Q: What does GGA-PBEsol give for InAlB4N6 [Cm] (remark: doubtful: the cell and its end members may not have kept one structure)?
A: The E_mix (ref. InAl5N6 and InB5N6, both Cm) is 138.5 meV per atom.